Calculated properties

r2SCAN run on MgPt2Au (I4/mmm) finished: L* = 80, a* coordinate in CIELAB color space = 2, yellowness (b*) = 3, chroma (C*ab) = 4
r2SCAN+U+rVV10 run on (VO)2(SeO3)2·5H2O (C2/c) finished: density-of-states mass of conduction electrons = 14 m_0, effective conduction band density of states (300 K) = 1.3e+21 cm⁻³, energy offset of the next same-spin conduction band = 0.02 eV, effective mass of holes = 7.8 m_0, hole DOS effective mass = 9.1 m_0, effective density of states at the valence band edge at 300 K = 6.9e+20 cm⁻³